compound	symmetry	system	method	mean radial displacement of the defect's first coordination shell (positive outward) [Å]	largest displacement of a host atom [Å]
tetragonal HfRh$_{4}$Zn$_{2}$Ga	P4/mmm, No. 123	neutral hafnium on the rhodium site, 32-atom cell	r²SCAN	0.035	0.176
monoclinic TaWMoSe$_{6}$	Cm, No. 8	neutral vacant selenium site (site 1 of 6), 27-atom cell	r²SCAN+rVV10	-0.077	0.172
monoclinic CoPt$_{4}$Ni$_{3}$Si$_{4}$	Pm, No. 6	neutral vacant silicon site (next to 2 Co, 4 Ni and 3 Pt), 24-atom cell	r²SCAN	0.006	0.226
orthorhombic MgPd$_{2}$As	Pnma, No. 62	neutral palladium on the magnesium site, 32-atom cell	r²SCAN	-0.010	0.140
monoclinic Sr$_{3}$Pd$_{7}$Al$_{2}$	C2/m, No. 12	neutral vacant strontium site (16-fold site), 36-atom cell	r²SCAN	-0.069	0.798
tetragonal ScAg$_{8}$	I4/mmm, No. 139	neutral vacant silver site (next to 11 Ag and 1 Sc), 27-atom cell	r²SCAN	-0.030	0.140
Zr3CuAl3Ge2	P-62m	neutral Ge vacancy, 27-atom cell	r²SCAN	-0.057	0.096
monoclinic AgPd$_{2}$AuO$_{4}$	P2/m, No. 10	neutral silver on the palladium site (6-fold site), 24-atom cell	r²SCAN	0.138	0.213
monoclinic IrGe$_{4}$	C2/c, No. 15	neutral vacant iridium site, 30-atom cell	r²SCAN	-0.223	0.568
tetragonal MgPd$_{2}$Ag	P4/mmm, No. 123	neutral silver on the magnesium site, 32-atom cell	r²SCAN	0.016	0.031
tetragonal ordered YIn$_{0.2}$Al$_{0.8}$	P4/mmm, No. 123	neutral vacant aluminum site (site 1 of 2), 40-atom cell	r²SCAN	-0.070	0.103
tetragonal Ba$_{2}$Pt$_{3}$AgSn$_{4}$	P$\bar{4}$m2, No. 115	neutral tin on the platinum site (5-fold site), 30-atom cell	r²SCAN	0.190	0.472